Computed values

According to PET-MAD-S 1.6 (machine-learned potential), ordered Cd0.25Hg0.75Te in R3m (remark: without LO-TO splitting) has a highest phonon wavenumber at q = 0 (without LO–TO splitting) of 146 cm^-1. According to r2SCAN meta-GGA, AuCs5O2Te in P4/mmm (remark: without LO-TO splitting) has a highest phonon wavenumber at q = 0 (without LO–TO splitting) of 570 cm^-1.